Computed values

Pd₂Ge in #157 was studied in HISS, where its N(E) within ~0.4 eV of EF equals 0.169 states/eV per atom.
Within HSE06, a neutral indium-on-platinum antisite (In_Pt) in BaPt₄In in #216 (24-atom cell) is found to have a N(E) within ~0.4 eV of EF of 0.255 states/eV per atom.